Calculated properties

Within PBEsol+DMFT, a Co3 Mo1 Ni4(100) slab (space group I4/mmm) (3.5-Å-thick slab) is found to have a largest screened d-shell local moment in the paramagnetic phase of 1.684 Bohr magnetons and a maximum instantaneous local moment of a d shell of 1.885 Bohr magnetons. Ge1 Pd3 Si2 Zr3 (space group Imm2) was studied in PBEsol, where its volume per atom equals 18.5 A^3/atom.